AgRhF7 (space group Pnma) was studied in r2SCAN, where its net magnetization equals 0.0 μB per atom.